First-principles data

Task: estimate the PBE0-D3(BJ) result for the gas-phase reaction W(iPr)Cl5 → WCl5 + iPr.
Answer: W-C distance to the leaving ligand in the reactant 2.178 Å, total Wiberg-Mayer bond order to the leaving ligand 0.80, relaxed force constant of the bond that breaks 137 N/m, Bader charge on the leaving ligand in the reactant -0.10 e and electronic dissociation energy to unrelaxed fragments 216 kJ/mol